Simulation summary

Crystal	Symmetry	Case	Theory	Remark	Hole mass (harmonic mean over directions) [m_e]
perovskite potassium metatantalate	-	biaxial ε∥ = -1.2%, (001) plane	DFT (PBEsol)	doubtful	1.427
beryllium dihydride	P3121, #152	-	r2SCAN meta-GGA	-	4.745